{"formula": "LaTaNbIr2", "sg": "I-4m2", "xc": "r²SCAN", "average Bader charge of La [e]": 1.51, "average Bader charge of Ta [e]": 1.19, "average Bader charge of Nb [e]": 1.16, "average Bader charge of Ir [e]": -1.93}